Computed values

gaseous TiH2F, name: fluorodihydridotitanium / ωB97M-V//ωB97X-D3(BJ) / Ti 3d contribution to the orbital occupied by the extra electron at the optimized anion geometry: 78 % / Ti 4s contribution to the orbital occupied by the extra electron at the optimized anion geometry: 18 % / RMS radius of the excess-electron orbital in the relaxed anion: 1.4 Å
gaseous TiFCl2, name: dichlorofluorotitanium / ωB97M-V//ωB97X-D3(BJ) / Ti 3d contribution to the orbital occupied by the extra electron at the optimized anion geometry: 84 % / Cl 3p contribution to the orbital occupied by the extra electron at the optimized anion geometry: 10 % / share of the attached electron's orbital in the relaxed anion not accounted for by the isolated atoms' occupied shells: 7 % / RMS radius of the excess-electron orbital in the relaxed anion: 1.2 Å